Computed values

With RPBE//r²SCAN+rVV10, we obtain for an inhibitor layer of phenol (bound by phenol → C6H5O* + ½ H2) on clean ruthenium (0001) surface (A = 1.57 nm² per cell) (remark: r2SCAN+rVV10 missed its lab check on layers' densities and losses) a saturated surface coverage, with filling stopped when sites run out or the energy gain per further molecule is more than 2.0 eV below that of the first of 3.2 molecules per nm².

Calculations on an inhibitor layer of trimethoxy(phenyl)silane (bound by SiPh(OMe)3 + H* → SiC8H11O2* + CH4O) on amorphous SiO2 surface with an OH density of 4.1 nm⁻² (A = 1.45 nm² per cell) with HSE06-D3(BJ)//r²SCAN+rVV10 (remark: r2SCAN+rVV10 missed its lab check on layers' densities and losses; one patch of a glass that a learned potential made; the slab has a lower form; this layer may not form) yield a saturated surface coverage, with filling stopped when sites run out or the energy gain per further molecule is more than 0.5 eV below that of the first of 2.1 molecules per nm².

With r²SCAN+rVV10, we obtain for an inhibitor layer of phenol (bound by phenol → C6H5O* + ½ H2) on clean copper (111) surface (A = 1.48 nm² per cell) (remark: this method missed its lab check on layers' densities and losses; the full layer is bonded otherwise than a lone molecule) a saturated surface coverage, with filling stopped when sites run out or the energy gain per further molecule is more than 0.5 eV below that of the first of 4.7 molecules per nm².

Calculations on an inhibitor layer of (dimethylamino)trimethylsilane (bound by SiMe3(NMe2) + F* → C2H6N* + SiC3H9F) on non-crystalline HfO2 with an areal fluorine density of 6.7 atoms nm⁻² (A = 1.19 nm² per cell) with ωB97M-V//r²SCAN+rVV10 (remark: r2SCAN+rVV10 missed its lab check on layers' densities and losses; another form might fill its gaps; one patch of a glass that a learned potential made; the slab has a lower form; this layer may not form) yield a saturated surface coverage, with filling stopped when sites run out or the energy gain per further molecule is more than 0.8 eV below that of the first of 2.5 molecules per nm².

Calculations on an inhibitor layer of isopropanol (bound by iPrOH → C3H7O* + ½ H2) on clean molybdenum (110) surface (A = 1.54 nm² per cell) with RPBE//r²SCAN+rVV10 (remark: r2SCAN+rVV10 missed its lab check on layers' densities and losses; the full layer's count is a toss-up) yield a saturated surface coverage, with filling stopped when sites run out or the energy gain per further molecule is more than 1.3 eV below that of the first of 3.9 molecules per nm².

With RPBE//r²SCAN+rVV10, we obtain for an inhibitor layer of butylphosphonic acid (bound by BuPO3H2 → PC4H10O3* + ½ H2) on bare TiN(100) (1.78 nm² cell) (remark: r2SCAN+rVV10 missed its lab check on layers' densities and losses; its electronic state is in doubt) a saturated surface coverage, with filling stopped when sites run out or the energy gain per further molecule is more than 2.0 eV below that of the first of 5.6 molecules per nm².

Calculations on an inhibitor layer of butylamine (bound by BuNH2 → C4H11N*) on non-crystalline Si3N4 with 4.3 surface NH2 and 4.3 surface NH per square nanometer (A = 1.16 nm² per cell) with r²SCAN+rVV10 (remark: this method missed its lab check on layers' densities and losses; another form might fill its gaps; one patch of a glass that a learned potential made; sensitive to the site; the slab has a lower form) yield a saturated surface coverage, with filling stopped when sites run out or the energy gain per further molecule is more than 0.5 eV below that of the first of 1.7 molecules per nm².

With optB88-vdW//r²SCAN+rVV10, we obtain for an inhibitor layer of N,N-dimethylaniline (bound by PhNMe2 → C8H10N* + ½ H2) on clean tungsten (110) surface (A = 1.48 nm² per cell) (remark: r2SCAN+rVV10 missed its lab check on layers' densities and losses) a saturated surface coverage, with filling stopped when sites run out or the energy gain per further molecule is more than 2.0 eV below that of the first of 2.0 molecules per nm².

With HSE06-D3(BJ)//r²SCAN+rVV10, we obtain for an inhibitor layer of butanal (bound by butanal → C4H8O*) on amorphous Al2O3 surface with an OH density of 7.2 nm⁻² (A = 1.11 nm² per cell) (remark: r2SCAN+rVV10 missed its lab check on layers' densities and losses; one patch of a glass that a learned potential made; the slab has a lower form; this layer may not form) a saturated surface coverage, with filling stopped when sites run out or the energy gain per further molecule is more than 0.5 eV below that of the first of 4.5 molecules per nm².